How well do first-principles methods describe C14 ZrV2?

Lattice constant c. Measurements give 8.664 Å (hexagonal), 8.647 Å (hexagonal, X-ray diffraction), 8.65 Å (MgZn2 type (C14)) and 8.666 Å (MgZn2 type (C14)). Calculations give 8.216 Å with r²SCAN.

Lattice constant a. In the lab it is 5.288 Å (hexagonal) and 5.28 Å (C14). Calculations give 5.254 Å with r²SCAN.